At the TPSS level, Fe in Im-3m (started as Fmmm) (remark: doubtful: it includes the strain energy of another functional's geometry) shows an energy relative to the bcc structure of -4.04 meV/atom. According to PW91, fcc tantalum (remark: doubtful: it includes the strain energy of another functional's geometry) has an energy relative to the bcc structure of 244.7 meV/atom. At the PET-OMat-S (machine-learned potential) level, body-centered cubic molybdenum (starting from orthorhombic Fmmm) shows an energy relative to the bcc structure of -0.29 meV/atom. At the PET-OMAD-S (machine-learned potential) level, titanium (Ti) in Fm-3m, cubic shows an energy relative to the bcc structure of -49.16 meV/atom.